Calculated properties

- Na2Pd3In [R-3m]: r²SCAN ΔH$_{f}$ -0.37 eV atom⁻¹
- monoclinic TlCoCrCl$_{6}$ [No. 5]: r2SCAN+U+rVV10 Co-site μ$_{spin}$ magnitude (incl. SOC) 2.66 Bohr magnetons, Cr-site μ$_{spin}$ magnitude (incl. SOC) 2.74 Bohr magnetons